First-principles data

Sc3Au2Sn3 (P-62m) | r2SCAN | Sc 3d partial density of states at the Fermi level per eV per Sc atom: 0.91 | Au 5d partial density of states at the Fermi level per eV per Au atom: 0.10 | Sn 5s partial density of states at the Fermi level per eV per Sn atom: 0.035 | Sn 5p partial density of states at the Fermi level per eV per Sn atom: 0.28
tetragonal Zr5Rh4Pd (P4/mmm) | r2SCAN | Zr 4d partial density of states at the Fermi level per eV per Zr atom: 0.91 | Rh 4d partial density of states at the Fermi level per eV per Rh atom: 0.61 | Pd 4d partial density of states at the Fermi level per eV per Pd atom: 0.25
cubic CeNi2 (Fd-3m) | r2SCAN | Ce 5d partial density of states at the Fermi level per eV per Ce atom: 0.58 | Ce 4f partial density of states at the Fermi level per eV per Ce atom: 2.34 | Ni 3d partial density of states at the Fermi level per eV per Ni atom: 0.53
hexagonal ScTa2B6 (P6/mmm) | r2SCAN | Sc 3d partial density of states at the Fermi level per eV per Sc atom: 0.27 | Ta 5d partial density of states at the Fermi level per eV per Ta atom: 0.50 | B 2p partial density of states at the Fermi level per eV per B atom: 0.072
CaAu2Zn2Ga2 (R-3m) | r2SCAN | Ca 3d partial density of states at the Fermi level per eV per Ca atom: 0.34 | Au 5d partial density of states at the Fermi level per eV per Au atom: 0.070 | Zn 3d partial density of states at the Fermi level per eV per Zn atom: 0.007 | Ga 4s partial density of states at the Fermi level per eV per Ga atom: 0.036 | Ga 4p partial density of states at the Fermi level per eV per Ga atom: 0.48
tetragonal YbHgF4 (P4/mmm) | r2SCAN | Yb 5d partial density of states at the Fermi level per eV per Yb atom: 0.065 | Yb 4f partial density of states at the Fermi level per eV per Yb atom: 4.51 | Hg 5d partial density of states at the Fermi level per eV per Hg atom: 0.004 | F 2p partial density of states at the Fermi level per eV per F atom: 0.097
orthorhombic TiTa6Rh (Amm2) | r2SCAN | Ti 3d partial density of states at the Fermi level per eV per Ti atom: 1.17 | Ta 5d partial density of states at the Fermi level per eV per Ta atom: 0.76 | Rh 4d partial density of states at the Fermi level per eV per Rh atom: 0.23
TiCr3Al2C2 (P3m1) | r2SCAN | Ti 3d partial density of states at the Fermi level per eV per Ti atom: 0.43 | Cr 3d partial density of states at the Fermi level per eV per Cr atom: 0.72 | Al 3p partial density of states at the Fermi level per eV per Al atom: 0.080 | C 2p partial density of states at the Fermi level per eV per C atom: 0.063
monoclinic CaGeSi (C2/m) | r2SCAN | Ca 3d partial density of states at the Fermi level per eV per Ca atom: 0.27 | Ge 4s partial density of states at the Fermi level per eV per Ge atom: 0.023 | Ge 4p partial density of states at the Fermi level per eV per Ge atom: 0.081 | Si 3p partial density of states at the Fermi level per eV per Si atom: 0.065
YMgZnGa (F-43m) | r2SCAN | Y 4d partial density of states at the Fermi level per eV per Y atom: 0.40 | Zn 3d partial density of states at the Fermi level per eV per Zn atom: 0.004 | Ga 4s partial density of states at the Fermi level per eV per Ga atom: 0.051 | Ga 4p partial density of states at the Fermi level per eV per Ga atom: 0.16
monoclinic ScTi2Zn2 (C2/m) | r2SCAN | Sc 3d partial density of states at the Fermi level per eV per Sc atom: 0.54 | Ti 3d partial density of states at the Fermi level per eV per Ti atom: 0.69 | Zn 3d partial density of states at the Fermi level per eV per Zn atom: 0.010
Pd6Au3Sb (P21/m) | r2SCAN | Pd 4d partial density of states at the Fermi level per eV per Pd atom: 0.30 | Au 5d partial density of states at the Fermi level per eV per Au atom: 0.12 | Sb 5s partial density of states at the Fermi level per eV per Sb atom: 0.11 | Sb 5p partial density of states at the Fermi level per eV per Sb atom: 0.40
Pd5Au4Al4 (I4/m) | r2SCAN | Pd 4d partial density of states at the Fermi level per eV per Pd atom: 0.21 | Au 5d partial density of states at the Fermi level per eV per Au atom: 0.071 | Al 3p partial density of states at the Fermi level per eV per Al atom: 0.31
tetragonal BiPuO4 (I41/amd) | r2SCAN+U | Bi 6s partial density of states at the Fermi level per eV per Bi atom: 0.19 | Bi 6p partial density of states at the Fermi level per eV per Bi atom: 0.013 | Pu 6d partial density of states at the Fermi level per eV per Pu atom: 0.032 | Pu 5f partial density of states at the Fermi level per eV per Pu atom: 0.48 | O 2p partial density of states at the Fermi level per eV per O atom: 0.20
LaY2Mg3Rh2Pt (Amm2) | r2SCAN | La 5d partial density of states at the Fermi level per eV per La atom: 0.88 | La 4f partial density of states at the Fermi level per eV per La atom: 0.11 | Y 4d partial density of states at the Fermi level per eV per Y atom: 0.86 | Rh 4d partial density of states at the Fermi level per eV per Rh atom: 0.30 | Pt 5d partial density of states at the Fermi level per eV per Pt atom: 0.12
monoclinic Nb7Ga3 (C2/m) | r2SCAN | Nb 4d partial density of states at the Fermi level per eV per Nb atom: 0.74 | Ga 4s partial density of states at the Fermi level per eV per Ga atom: 0.019 | Ga 4p partial density of states at the Fermi level per eV per Ga atom: 0.17
orthorhombic Ba5Zn6 (Cmmm) | r2SCAN | Ba 5d partial density of states at the Fermi level per eV per Ba atom: 1.34 | Zn 3d partial density of states at the Fermi level per eV per Zn atom: 0.007
Gd6H2C3O (C2/m) | r2SCAN | Gd 5d partial density of states at the Fermi level per eV per Gd atom: 0.34 | Gd 4f partial density of states at the Fermi level per eV per Gd atom: 0.003 | H 1s partial density of states at the Fermi level per eV per H atom: 0.004 | C 2p partial density of states at the Fermi level per eV per C atom: 0.062 | O 2p partial density of states at the Fermi level per eV per O atom: 0.040
tetragonal Fe11Ge5 (P4/mmm) | r2SCAN | Fe 3d partial density of states at the Fermi level per eV per Fe atom: 0.40 | Ge 4s partial density of states at the Fermi level per eV per Ge atom: 0.044 | Ge 4p partial density of states at the Fermi level per eV per Ge atom: 0.21
SrAg2Zn2 (I4/mmm) | r2SCAN | Sr 4d partial density of states at the Fermi level per eV per Sr atom: 0.65 | Ag 4d partial density of states at the Fermi level per eV per Ag atom: 0.037 | Zn 3d partial density of states at the Fermi level per eV per Zn atom: 0.005
HfZr3Fe4 (P4/mmm) | r2SCAN | Hf 5d partial density of states at the Fermi level per eV per Hf atom: 0.26 | Zr 4d partial density of states at the Fermi level per eV per Zr atom: 0.29 | Fe 3d partial density of states at the Fermi level per eV per Fe atom: 0.38
BaGa (Pnma) | r2SCAN | Ba 5d partial density of states at the Fermi level per eV per Ba atom: 0.38 | Ga 4s partial density of states at the Fermi level per eV per Ga atom: 0.011 | Ga 4p partial density of states at the Fermi level per eV per Ga atom: 0.37
orthorhombic MnCu6Zn5 (Immm) | r2SCAN | Mn 3d partial density of states at the Fermi level per eV per Mn atom: 0.41 | Cu 3d partial density of states at the Fermi level per eV per Cu atom: 0.066 | Zn 3d partial density of states at the Fermi level per eV per Zn atom: 0.007
orthorhombic Sr3Pt2Zn3 (Cmcm) | r2SCAN | Sr 4d partial density of states at the Fermi level per eV per Sr atom: 0.64 | Pt 5d partial density of states at the Fermi level per eV per Pt atom: 0.17 | Zn 3d partial density of states at the Fermi level per eV per Zn atom: 0.007